First-principles data

Within RPBE+D3, the (111) surface of LaB6 (Pm-3m) (4.8 Å film) (remark: doubtful: it includes the strain energy of another functional's geometry) is found to have a surface energy of 1.91 J/m². Within GGA-PBE, Ti$_{2}$SiGe (C2/m) is found to have a volume of 15.5 Å³ per atom. Within GGA-PBE, a neutral P vacancy defect (VP) (site 3 of 4) in In$_{3}$Al$_{3}$P$_{4}$As$_{2}$ (Cm) (36-atom supercell) (remark: doubtful) is found to have a net spin moment of the cell of 0.001 μB and a largest spin moment on one atom of 0.000 μB. Within GGA-PBE, neutral interstitial H (H$_{\mathrm{i}}$) in zirconium mononitride (P6$_{3}$/mmc) (36-atom supercell) is found to have a largest shift of a host atom of 0.048 Å. BaCuCoAs2 (I-4m2) was studied in PET-OMat-S (machine-learned potential), where its bulk modulus equals 58 GPa. Within GGA-PBEsol, CdMgZn$_{2}$O$_{4}$ (cadmium magnesium zinc oxide) (Pm) is found to have a longitudinal speed of sound in a polycrystal of 5.640 km/s, a transverse speed of sound in a polycrystal of 2.482 km/s and an elastic Debye temperature of 356.0 K. When NbN (phase not stated) is measured, the work function is 3.92 eV. The (11-20) surface of WC-type NbN (P-6m2) (8.9 Å film) was studied in GGA-PBEsol, where its work function equals 4.15 eV. Within PET-OMat-S (machine-learned potential), TiVSi$_{4}$ (titanium vanadium silicide) (P2$_{1}$/m) is found to have a bulk modulus of 141 GPa.